Calculated properties

At the ωB97X-D3(BJ) level, gaseous TiCl3(StBu)⁻ (doublet, anion of: (tert-butanethiolato)trichlorotitanium) shows a center-to-ligand Ti-Cl separation of 2.289 Å, an internuclear separation R(Ti–S) of 2.308 Å, a smallest ∠(Cl–Ti–Cl) of 108 °, a largest Cl–Ti–Cl bond angle of 115 °, a θ_min(Cl–Ti–S) of 104 ° and a largest angle subtended at Ti by Cl and S of 110 °.
At the ωB97X-D3(BJ) level, gaseous TiCl(NH2) (name: amidochlorotitanium) shows an internuclear separation R(Ti–Cl) of 2.261 Å, an internuclear separation R(Ti–N) of 1.919 Å and an angle subtended at Ti by Cl and N of 141 °.
At the ωB97X-D3(BJ) level, the transition state of the gas-phase ligand exchange TiCl4 + SiH3N(CH3)2 → Ti(N(CH3)2)Cl3 + SiH3Cl (singlet pathway) shows a length of the Ti-Cl bond being cleaved of 2.48 Å, an order of the breaking titanium-chlorine bond from Mayer analysis of 0.56, a length of the Si-N bond being cleaved of 2.03 Å, an order of the breaking silicon-nitrogen bond from Mayer analysis of 0.57, an incipient Ti–N bond distance of 2.02 Å and a Ti–N Mayer bond order (forming bond) of 0.72.
At the ωB97X-D3(BJ) level, gaseous TiCl2(NMe2) (name: dichloro(dimethylamido)titanium) shows a center-to-ligand Ti-Cl separation of 2.232 Å, an internuclear separation R(Ti–N) of 1.854 Å, an angle between two Ti–Cl bonds of 125 ° and an angle subtended at Ti by Cl and N of 118 °.